First-principles data

Compound & Symmetry & Theory & ε$_1$ at 633 nm & ε$_2$ at 633 nm \\
\hline
SrMg$_4$Cu$_2$ & P4$_2$/mnm & r²SCAN & -19 & 15 \\